Compound & Symmetry & Case & Method & Remark & Result \\
\hline
Ba4Pt2HfTiO12 & P-3m1 & - & r2SCAN+rVV10 & - & ΔH$_f$ -2.72 eV atom⁻¹ \\
SrGe & P2$_1$2$_1$2$_1$, #19 & temperature: 300 & Boltzmann equation in r2SCAN & - & directionally averaged lattice thermal conductivity κ$_L$ at 300 K from the r2SCAN phonon BTE 1.63 W m-1 K-1; minimum over directions of the lattice thermal conductivity κ$_l$ at 300 K from r2SCAN Boltzmann transport 1.14 W m-1 K-1; max/min LTC anisotropy at 300 K (DFT-r2SCAN + BTE) 1.76; average relative linewidth ⟨Γ/ω⟩ at 300 K from the r2SCAN phonon Boltzmann equation 1.63 %; off-diagonal share of the lattice thermal conductivity at 300 K from r2SCAN Boltzmann transport 10.46 % \\
Ir$_2$CsSi$_2$ & I4/mmm, #139 & - & r2SCAN+rVV10 & - & D$_{calc}$ 8.05 g cm⁻³; signed distance to the hull of all other phases (positive above) 107 meV/atom; cohesive energy of the solid 5.59 eV atom⁻¹; DOS at the Fermi level 0.49 per eV per atom \\
Zn$_7$Mg$_3$F$_{20}$ & P2/m, #10 & - & r2SCAN & - & bulk modulus K 112 GPa \\
(101)-oriented CuNi$_5$Ge$_2$ surface & I4/mmm, #139 & - & the study of adsorption in HSE06+D4 (starting from r2SCAN's structures) & on one of two sides that nearly tie & HSE06+D4 adsorption energy of hydrogen -1.02 eV; HSE06-D4 adsorption energy of CH$_3$ 0.01 eV; hydrogen adsorption energy minus CH$_3$ adsorption energy from HSE06 with the D4 dispersion correction -1.03 eV \\
CrCaSrF$_7$ & Pnma, #62 & - & r2SCAN+U & the magnetic order is undecided & maximum local magnetic moment 2.38 Bohr magnetons; volume magnetization μ$_{0M}$ 0.25 T; energy of the lowest non-ferromagnetic order relative to the ferromagnetic state 0.0 meV per magnetic atom \\
Cu$_8$NiCo$_3$ & P3m1, #156 & - & r2SCAN & - & D$_{calc}$ 9.21 g cm⁻³; signed distance to the hull of all other phases (positive above) 39 meV/atom; cohesive energy of the solid 4.13 eV atom⁻¹; DOS at the Fermi level 0.50 per eV per atom \\
TiTaAl2 & P4/mmm & - & r2SCAN & - & magnetic moment 0.00 μB/atom \\
Ti$_7$Mg$_2$O$_{15}$ & P2$_1$/m, #11 & - & r2SCAN & - & cell volume per atom 11.4 Å³ per atom \\
Pt$_4$Co$_4$Fe & C2/m, #12 & - & r2SCAN & - & calculated energy gap 0.00 eV \\
Ti3Mo3Hg & P4/nmm & - & r2SCAN & - & ΔH$_f$ -0.07 eV atom⁻¹ \\
AlPtTa & P6$_3$/mmc, #194 & neutral $\mathrm{V_{Al}}$ defect & r2SCAN & - & vacancy-induced change in total magnetic moment 0.00 Bohr magnetons \\
(010)-oriented ZrMgLa$_2$O$_6$ surface & P2$_1$/c, #14 & against: GaAs & HSE06, as a correction to r2SCAN & - & HSE06-calculated ionization energy (IE) 6.99 eV; electron affinity χ calculated with HSE06 1.01 eV \\
Sn$_7$Fe$_9$ & R$\bar{3}$m, #166 & - & r2SCAN & - & D$_{calc}$ 8.04 g cm⁻³; signed distance to the hull of all other phases (positive above) 74 meV/atom; cohesive energy of the solid 3.96 eV atom⁻¹; DOS at the Fermi level 0.48 per eV per atom \\
Al$_{17}$Au$_{18}$TlS$_{36}$ & P$\bar{3}$m1, #164 & - & B3LYP & - & magnetic moment 0.00 μB/atom \\
Ba4Ce3HfO12 & R-3c & (11-20) surface & r2SCAN & - & surface energy γ 0.96 J/m^2 \\
Cu$_2$NiBa$_3$ & Cmcm, #63 & - & r2SCAN & - & D$_{calc}$ 4.95 g cm⁻³; signed distance to the hull of all other phases (positive above) 76 meV/atom; cohesive energy of the solid 3.05 eV atom⁻¹; DOS at the Fermi level 0.75 per eV per atom \\
(100)-oriented AlCu$_4$La surface & Cmmm, #65 & - & r2SCAN & - & work function Φ 3.70 eV \\
Al$_7$Th$_6$CsGe$_2$Si$_9$ & Amm2, #38 & - & r2SCAN & - & D$_{calc}$ 6.41 g cm⁻³; signed distance to the hull of all other phases (positive above) 9 meV/atom; cohesive energy of the solid 4.92 eV atom⁻¹; DOS at the Fermi level 0.49 per eV per atom \\
Bi$_{12}$Sr$_8$O$_{25}$ & Pmm2, #25 & - & r2SCANh & - & magnetic moment 0.00 μB/atom \\
RbBa3Hf3O8F3 & P4/nmm & - & r2SCAN+rVV10 & or more & heaviest principal electron mass 50 m_0; hole effective mass in the heaviest direction 50 m_0 \\
Hg$_3$Pt$_5$ & P4/mmm, #123 & - & r2SCAN & the magnetic order is undecided & maximum local magnetic moment 0.08 Bohr magnetons; volume magnetization μ$_{0M}$ 0.02 T; absolute DOS spin polarization at E$_F$ 12 %; energy of the lowest non-ferromagnetic order relative to the ferromagnetic state 1 meV per magnetic atom \\
Sr3CuZn2Si3 & Cmcm & - & LDA & - & elastic shear modulus 42 GPa; modulus of elasticity in tension 104 GPa \\
MgGaAlTe4 & I-4 & - & r2SCAN+rVV10 & - & bulk modulus K 32 GPa \\